| Crystal | Space group | System | Method | Electronic DOS in a window of about ±0.4 eV centered on the Fermi energy [states/eV per atom] |
|---|---|---|---|---|
| NbB2 | P63/mmc | - | SCAN | 0.110 |
| NbMoSe4 | R3m | at 8 GPa | r2SCAN+D3(BJ) | 0.352 |
| CaLa3Au2Si2 | P1 | - | BEEF-vdW | 0.788 |
| MoRu12 | Im-3 | biaxially strained by +1.5% in the (001) plane | MGGAC | 1.120 |